PET-OMat-S (machine-learned potential) run on TiNbMoGa [P4mm] (remark: without LO-TO splitting) finished: top optical phonon = 265 cm-1
PBEsol run on Pd6Ge2Si [P-62m] finished: density of states within about 0.2 eV of the Fermi level = 0.227 states/eV per atom, shear modulus (Hill average) = 54.73 GPa, Young's modulus (Hill average) = 149.7 GPa, elastic constant C11 = 259.8 GPa, elastic constant C12 = 163.0 GPa, elastic constant C13 = 167.2 GPa